unsupported 8-cation-layer HfO2 (110) slab cleaved from the monoclinic P21/c phase, HF uptake: 3 per 38 Å² per face by LDA on r2SCAN+rVV10 geometries (remark: not checked against measurements) => surface energy (mean of both faces, relative to the crystal and free HF at 0 K) -1.11 J/m², energy relative to the bulk monoclinic (P21/c) phase and free HF at 0 K -328.7 meV per cation, energy change from the bare film (per HF taken up, negative if favorable) -2.231 eV
freestanding (111)-oriented ZrO2 thin film 5 cation layers thick, cut from the ferroelectric orthorhombic Pca2_1 phase, polar direction c, 46 Å² surface cell with 1 H⁺ attached to the negative face and 1 F⁻ to the positive face by one-shot HSE06 on r2SCAN+rVV10 orbitals and geometries (remark: not checked against measurements) => surface energy (mean of both faces, relative to the crystal and free HF at 0 K) 0.81 J/m², energy relative to the bulk monoclinic (P21/c) phase and free HF at 0 K 295.1 meV per cation, energy of the crystal that it was cut from relative to the bulk monoclinic (P21/c) phase 62.4 meV per cation, energy change from the bare film (per pair of charges put on the faces, taking up HF, negative if favorable) -2.460 eV
Pbcn Hf0.5Zr0.5O2 (001) slab in vacuum (4 cation layers), Miller indices referred to a 5.0 × 5.7 × 5.2 Å cell, alternating Hf and Zr planes, clean surface by PBEsol on r2SCAN+rVV10 geometries (remark: not checked against measurements) => surface energy (mean of both faces) 1.58 J/m², energy relative to the bulk monoclinic (P21/c) phase 842.0 meV per cation, energy of the crystal that it was cut from relative to the bulk monoclinic (P21/c) phase 146.6 meV per cation, magnitude of the difference between its faces' vacuum levels 0.00 eV